compound, space group, case, method, remark, Debye temperature Θ_D from the average sound velocity [K]
NaLuTe₂, #194, -, DFT-r2SCAN, -, 167.2
ScZrFeGe₂, #12, -, DFT-r2SCAN, -, 451.8
BaCa₃S₄, #65, -, BLYP, -, 362.5
ScBi₂Sb, #36, -, DFT-HSE06, -, 191.6
TaIr₂Co, #38, cell parameters taken from MoIr₂Co, DFT-PBEsol, -, 441.9
HfRuGe, #187, -, DFT-PBEsol, -, 284.9
Al₄GeSb₂Se, #121, -, DFT-r2SCAN, -, 323.8
Hg2SiTe4, I-42m, -, DFT-PBEsol, -, 141.7
Bi₂Sb₄O₈BrCl, #139, -, DFT-r2SCAN, -, 299.7
Ca₃YNP₂, #71, -, DFT-PBEsol, -, 474.6
Na₂Ge₂Se₅, #14, -, DFT-PBEsol, -, 138.0
MgCuSe₂, #187, -, DFT-PBEsol, -, 209.9
Sn₂LaTaO₆, #148, -, DFT-PBEsol, -, 295.4
BaSrZnLaTe₄, #10, -, DFT-PBEsol, -, 176.0
ErNiAs, #216, -, DFT-PBEsol, -, 271.9
NbAlCo, #194, cell parameters taken from NbRuCo, DFT-PBEsol, -, 444.8
Sc₂PbSb, #63, -, DFT-HSE06, -, 248.4
In₅P₃As₂, #5, -, PET-OMat-S (machine-learned potential), -, 269.1
V2Al, I4/mmm, on the lattice of Nb2Al, DFT-r2SCAN, -, 434.8
Zr₂WAl, #123, cell parameters taken from Ti₂WAl, DFT-r2SCAN, -, 383.5
Mg₂GdLi, #139, -, PET-OMat-S (machine-learned potential), doubtful, 188.8
MgZn2SSe2, Imm2, -, DFT-HSE06, -, 291.1
BeCdSiO₄, #82, -, DFT-HSE06, -, 539.3
AgGa4AlSe8, P-42m, -, DFT-r2SCAN, -, 229.5